Simulation summary

4H-SiC (P63mc), B on Si's site, in its lowest form at each charge; HSE06 (remark: not checked against measurements); ΔE_form at ε_vol = -1.5% (hydrostatic), q = -1, EF at VBM -139 meV; ΔE_form at ε_vol = +1.5% (hydrostatic), q = -1, EF at VBM 133 meV; strain-induced shift in formation energy under -2% in-plane biaxial strain on (001), q = -1, EF = E_VBM -439 meV; strain-induced shift in formation energy under +2% in-plane biaxial strain on (001), q = -1, EF = E_VBM 214 meV; strain-induced shift in formation energy for the lowest-energy defect orientation, uniaxial stress along [100], -1% strain, q = -1, EF = E_VBM -135 meV; strain-induced shift in formation energy for the lowest-energy defect orientation, uniaxial stress along [100], +1% strain, q = -1, EF = E_VBM 28 meV